Computed values

copper aluminum sulfide (Cu3AlS4) in I-42m, neutral Al-on-Cu antisite defect (Al_Cu) (site 1 of 2), 40 atoms per supercell, pure elements as reference | r2SCAN+D3(BJ)-ATM | E_form -2.66 eV
Ti-Nb-Au compound TiNbAu in P4/nmm, neutral Au-on-Nb antisite defect (Au_Nb), 24 atoms per supercell, pure elements as reference | r2SCAN+SOC (remark: doubtful: it includes the strain energy of another functional's geometry) | E_form -0.41 eV
Ta2CN in P-6m2, neutral N interstitial (N_i), 32 atoms per supercell, pure elements as reference | vdW-DF-C09 (remark: doubtful: it includes the strain energy of another functional's geometry) | E_form -1.16 eV
Sr-Au-Zn-Ga compound Sr2Au3ZnGa4 in P-4m2, neutral Sr-site vacancy (V_Sr), 40 atoms per supercell, pure elements as reference | PET-OMAD-S (machine-learned potential) | E_form 3.20 eV
Zr8CO3 in C2/m, neutral C interstitial (C_i), 36 atoms per supercell, pure elements as reference | MACE-MPA-0 (machine-learned potential) | E_form -1.13 eV
CeRuSiH in P4/nmm, neutral H-site vacancy (V_H), 32 atoms per supercell, pure elements as reference | PBEsol | E_form 0.86 eV
B2PSb in R3m, neutral Sb-site vacancy (V_Sb) (site 1 of 2), 32 atoms per supercell, pure elements as reference | LDA (remark: doubtful: it includes the strain energy of another functional's geometry) | E_form 4.49 eV
francium zinc arsenide (FrZnAs) in P6_3/mmc, neutral As-on-Zn antisite defect (As_Zn), 24 atoms per supercell, pure elements as reference | r2SCAN | E_form 1.16 eV
scandium manganese ruthenium silicide (ScMnRuSi2) in I-4m2, neutral Si-site vacancy (V_Si), 25 atoms per supercell, pure elements as reference | HSE06 (remark: doubtful: it includes the strain energy of another functional's geometry) | E_form 2.96 eV
Pt-Al-Sn compound Pt5AlSn in P4/mmm, neutral Al-site vacancy (V_Al), 28 atoms per supercell, pure elements as reference | r2SCAN | E_form 4.60 eV
sodium beryllium arsenide (NaBe4As3) in P4/mmm, neutral interstitial H atom (H_i), 64 atoms per supercell, pure elements as reference | HSE06 (remark: doubtful: it includes the strain energy of another functional's geometry) | E_form 2.39 eV
zinc bismuth manganese oxide (ZnBi2MnO6) in R3, neutral O interstitial (O_i), 30 atoms per supercell, pure elements as reference | r2SCAN | E_form 1.29 eV
Ca2NH in Fd-3m, neutral Ca-site vacancy (V_Ca), 32 atoms per supercell, pure elements as reference | r2SCAN | E_form 4.90 eV
CaCuW2O8 in P-1, neutral O vacancy (site 3 of 4), 36-atom cell, from the pure elements | PBEsol | E_form 3.01 eV
yttrium cadmium bismuth oxide (YCd2BiO6) in R3, neutral Cd-site vacancy (V_Cd) (site 1 of 2), 40 atoms per supercell, pure elements as reference | r2SCAN | E_form 5.85 eV
uranium rhenium silicide (U4Re7Si6) in Im-3m, neutral U-site vacancy (V_U), 34 atoms per supercell, pure elements as reference | BEEF-vdW (remark: doubtful: it includes the strain energy of another functional's geometry) | E_form 4.16 eV